Simulation summary

Ba2 P4 Si1 (I-42d)
functional: r²SCAN+rVV10
E_f: -0.97 eV/atom

Cd6TeO6F6 (R-3)
functional: r²SCAN
E_f: -1.86 eV/atom